Computed values

r²SCAN run on BFe4Gd (P6/mmm, No. 191) finished: enthalpy of formation = -0.16 eV/atom
r²SCAN run on Sc3Se (Cmcm, No. 63), (021) face finished: surface energy per unit area = 1.09 J/m2
HISS run on AuInSe2 (R-3m) finished: band gap calculated with HISS = 1.15 eV, calculated HISS minimum direct gap minus fundamental gap = 0.28 eV
r²SCAN run on Ru3Rh7 (P-6m2) finished: current spin polarization (I_maj − I_min)/(I_maj + I_min) = 0.00 %, smallest unscreened plasma frequency for any polarisation direction = 5.32 eV, largest principal plasma frequency = 7.98 eV, ρλ product = 5.0 10⁻¹⁶ Ω m², resistivity times electron mean free path along the axis where the product is smallest = 4.1 10⁻¹⁶ Ω m², resistivity × electron MFP, worst axis = 8.8 10⁻¹⁶ Ω m²
r2SCAN with independent particles and HSE06's gap, where absorption reaches 1 per μm run on beta-MgMoO4 (C2/m) (remark: by direct transitions alone, 0.13 eV above the indirect gap) finished: photon energy at which the absorption coefficient reaches 1 μm⁻¹ = 5.52 eV
PBEsol run on CHf2Sb (P63/mmc, No. 194) finished: atomic volume = 16.9 Å³ per atom
r²SCAN run on Co3Al2Si (P4/mmm), (102) surface finished: E_vac − EF = 4.77 eV
r²SCAN run on Sr3ZnAl4 (Pmmn), (010) surface finished: E_vac − EF = 1.82 eV
vdW-DF3-opt2 run on ilmenite-type ZnTiO3 (R-3) finished: atomic volume = 10.4 Å³ per atom
DD-RSH-CAM with spin-orbit coupling run on monoclinic gallium(III) oxide finished: calculated energy band gap = 5.67 eV [measured: band gap = 4.9 eV (monoclinic)]
r²SCAN run on AlTa4Te8 (F-43m), (100) surface finished: surface energy per unit area = 0.31 J/m2
r²SCAN run on eta2-AlCu (C2/m, No. 12) finished: density = 5.49 g/cc, decomposition energy (negative if stable) = -13 meV per atom, crystal binding energy relative to isolated atoms = 3.98 eV/atom, DOS at EF = 0.19 per eV per atom [measured: density = 5.31 g/cm³ (η)]